Computed values

With DFT (PBEsol), we obtain for Ta at the Σ13 symmetric tilt grain boundary of fcc Cu with boundary plane (510) and tilt axis [001] (one solute atom per 0.98 nm²) (remark: only its sign in r2SCAN was checked against measurements) a Rice-Wang change in work of separation per solute atom, solute left in its as-cleaved position (negative if embrittling) of 1.73 eV. With DFT (PBEsol), we obtain for Ru segregant at the Ta-terminated Rh(111)/WC-type TaN(0001) coincidence interface (one solute atom per 1.00 nm², matched at 16:13 surface cells, rotated by 13.9°, TaN strained by 1.5% and 1.5%) (remark: the same calculation in r2SCAN missed its lab check; an idealized interface, with no sites tried inside the TaN; the conductor would break within itself first) a Rice-Wang change in cleavage work per impurity atom (negative when embrittling), impurity left on the Rh side of the cleaved interface of -0.16 eV. Calculations on In at the [1-100](11-24) STGB in hcp Ru (tilt axis [1-100], boundary plane (11-24)) (one solute atom per 0.65 nm²) with DFT (r2SCAN) (remark: only its sign was checked against measurements; the host has moments that may be an artifact) yield a Rice-Wang embrittlement energy per solute atom, signed negative for embrittlers and positive for cohesion enhancers, solute at its lowest-energy site on either fracture surface of -1.69 eV and a W_sep(segregated) − W_sep(clean), solute at the lowest-energy site on either fracture surface of -0.42 J/m². Calculations on Sb at the Σ11 (332)[1-10] symmetric tilt grain boundary in bcc Mo (one solute atom per 0.93 nm²) with DFT (PBEsol) (remark: only its sign in r2SCAN was checked against measurements) yield a Rice-Wang embrittlement energy per solute atom, signed negative for embrittlers and positive for cohesion enhancers, solute at its lowest-energy site on either fracture surface of -2.42 eV. Calculations on Fe at the coincidence interface of Mo(110) with bcc Ta(110) (one solute atom per 0.63 nm², matched at 9:8 surface cells, rotated by 19.5°, Ta strained by 1.1% and 1.1%) with RPBE (remark: the same calculation in r2SCAN missed its lab check; an idealized interface, with no sites tried inside the Ta; an atom of the conductor has entered the other material) yield a Rice-Wang change in cleavage work per impurity atom (negative when embrittling), impurity left on the Ta side of the cleaved interface of -0.35 eV. Calculations on aluminum on W sites in the tetragonal WSi2(110) / N-terminated TiN(111) coincidence interface (one solute atom per 0.71 nm², matched at 4:9 surface cells, rotated by 0.2°, TiN strained by 1.2% and 0.4%) with DFT (r2SCAN) (remark: this method missed its lab check; an idealized interface, with no sites tried inside the TiN; the fracture surfaces are metastable) yield a solute-induced change in the work of separation per solute atom in the Rice-Wang model, solute on the TiN side after fracture (negative = embrittling) of -1.39 eV and a change in interfacial work of separation ΔW_sep per area, solute on the TiN side after fracture of -0.31 J/m². Calculations on F at the Cu(111)‖3C-SiC(111) coincidence interface, SiC being Si-terminated (one solute atom per 0.72 nm², matched at 13:9 surface cells, rotated by 13.9°, SiC strained by -1.4% and -1.4%) with DFT (r2SCAN) (remark: this method missed its lab check; an idealized interface, with no sites tried inside the SiC; the conductor would break within itself first) yield a Rice-Wang change in cleavage work per impurity atom (negative when embrittling), impurity left on the Cu side of the cleaved interface of -0.02 eV and a change in the Griffith work of interfacial separation due to the solute (solute on the Cu fracture surface) of 0.00 J/m². Calculations on the Al-for-Mo substitution at the coincidence interface of Ti(0001) on tetragonal MoSi2(110) (one solute atom per 0.71 nm², matched at 4:9 surface cells, rotated by 0.1°, Ti strained by 2.8% and 2.5%) with DFT (r2SCAN) (remark: this method missed its lab check; an idealized interface, with no sites tried inside the Ti; the conductor would break within itself first) yield a Rice-Wang change in cleavage work per impurity atom (negative when embrittling), impurity left on the Ti side of the cleaved interface of 0.50 eV and a change in the Griffith work of interfacial separation due to the solute (solute on the Ti fracture surface) of 0.11 J/m². Calculations on Zn at the Al Σ11 (113) symmetric tilt GB with [1-10] tilt axis (fcc) (one solute atom per 0.93 nm²) with RPBE (remark: only its sign in r2SCAN was checked against measurements) yield a Rice-Wang embrittlement energy per solute atom, signed negative for embrittlers and positive for cohesion enhancers, solute at its lowest-energy site on either fracture surface of -0.16 eV. With DFT (PBEsol), we obtain for silicon replacing Hf at the (-111) twin boundary in monoclinic HfO2 (charge 0, one solute atom per 1.32 nm²) (remark: not checked against measurements) a Rice-Wang embrittlement energy per solute atom, signed negative for embrittlers and positive for cohesion enhancers, solute at its lowest-energy site on either fracture surface of -0.02 eV. Calculations on interstitial N at the coincidence interface of tetragonal MoSi2(110) with O-terminated α-quartz SiO2(0001) (one solute atom per 1.59 nm², matched at 9:7 surface cells, rotated by 19°, SiO2 strained by 4.4% and 4%) with RPBE (remark: the same calculation in r2SCAN missed its lab check; an idealized interface, with no sites tried inside the SiO2; the partner has distorted; the conductor would break within itself first; the fracture surfaces are metastable; the bare oxygen-rich face may have a lower form) yield a solute-induced change in the work of separation per solute atom in the Rice-Wang model, solute on the MoSi2 side after fracture (negative = embrittling) of -0.46 eV. Calculations on Ge segregant at the Ti-terminated Cu(111)/TiN(111) coincidence interface (one solute atom per 0.66 nm², matched at 4:3 surface cells, rotated by 30°, TiN strained by -2.4% and -2.4%) with RPBE (remark: the same calculation in r2SCAN missed its lab check; an idealized interface, with no sites tried inside the TiN; the conductor would break within itself first) yield a solute-induced change in the work of separation per solute atom in the Rice-Wang model, solute on the TiN side after fracture (negative = embrittling) of -0.37 eV. Calculations on Cu_W at the coincidence interface of tetragonal WSi2(110) with 3C-SiC(111) terminated by Si (one solute atom per 0.71 nm², matched at 4:9 surface cells, rotated by 0.2°, SiC strained by -1.7% and -2.5%) with DFT (r2SCAN) (remark: this method missed its lab check; an idealized interface, with no sites tried inside the SiC) yield a solute-induced change in the work of separation per solute atom in the Rice-Wang model, solute on the WSi2 side after fracture (negative = embrittling) of -1.20 eV and a change in interfacial work of separation ΔW_sep per area, solute on the WSi2 side after fracture of -0.27 J/m². With RPBE, we obtain for Ge at the Rh Σ11 (113) symmetric tilt GB with [1-10] tilt axis (fcc) (one solute atom per 0.84 nm²) (remark: only its sign in r2SCAN was checked against measurements) a Rice-Wang embrittlement energy per solute atom, signed negative for embrittlers and positive for cohesion enhancers, solute at its lowest-energy site on either fracture surface of -0.96 eV. Calculations on titanium on Mo sites in the tetragonal MoSi2(110) / N-terminated TiN(111) coincidence interface (one solute atom per 0.71 nm², matched at 4:9 surface cells, rotated by 0.1°, TiN strained by 0.9% and 0.6%) with DFT (PBEsol) (remark: the same calculation in r2SCAN missed its lab check; an idealized interface, with no sites tried inside the TiN; a lower, rearranged form isn't counted; the fracture surfaces are metastable) yield a solute-induced change in the work of separation per solute atom in the Rice-Wang model, solute on the MoSi2 side after fracture (negative = embrittling) of 0.67 eV. Calculations on S at the coincidence interface of Cu(111) with two sheets of 2H-MoS2 (one solute atom per 1.04 nm², matched at 19:12 surface cells, rotated by 6.6°, MoS2 strained by -0.2% and -0.2%) with RPBE+D4 (remark: the same calculation in r2SCAN missed its lab check; an idealized interface, with no sites tried inside the MoS2) yield a Rice-Wang change in cleavage work per impurity atom (negative when embrittling), impurity left on the Cu side of the cleaved interface of -1.01 eV.